Simulation summary

When AlH2Cp adsorbed on Al-terminated Ni2Al3(10-11) is calculated with rev-vdW-DF2 (remark: an adsorbate's ring lies on the surface, and has nearly left its metal), the shortest Al-Al bond length at the adsorbate/surface interface is 2.58 Å, the minimum bond length from adsorbed-species aluminum to surface nickel is 2.71 Å, the minimum bond length from adsorbed-species carbon to surface aluminum is 2.01 Å, the minimum bond length from adsorbed-species hydrogen to surface aluminum is 1.79 Å, the maximum C–C bond distance in the adsorbate is 1.56 Å and the intramolecular Al–C bond length of the adsorbed species is 1.96 Å.
When Al(N(CH3)2) adsorbed on Al-terminated D023-ZrAl3(110) is calculated with rev-vdW-DF2, the shortest Al-Al bond length at the adsorbate/surface interface is 2.52 Å, the minimum bond length from adsorbed-species nitrogen to surface aluminum is 2.10 Å, the intramolecular Al–N bond length of the adsorbed species is 1.98 Å and the longest C-N bond length in the adsorbate is 1.49 Å.
When adsorbed AlH(acac) on NiAl(100) with Al termination (acac: acetylacetonate) is calculated with rev-vdW-DF2, the shortest Al-Al bond length at the adsorbate/surface interface is 2.76 Å, the minimum bond length from adsorbed-species carbon to surface aluminum is 2.14 Å, the minimum bond length from adsorbed-species oxygen to surface aluminum is 1.84 Å, the maximum C–C bond distance in the adsorbate is 1.52 Å, the longest Al-O bond length in the adsorbate is 1.94 Å and the longest C-O bond length in the adsorbate is 1.50 Å.
When Al(C2H5)3 adsorbed on the Al-terminated (110) face of Al3Ti after preadsorption of 2.9 N(CH3)2 species per nm² (A = 1.4 nm²) is calculated with rev-vdW-DF2 (remark: it may split as it lands), the shortest Al-Al bond length at the adsorbate/surface interface is 3.13 Å, the longest Al-C bond length in the adsorbate is 2.03 Å and the C-C bond length of the adsorbed species is 1.54 Å.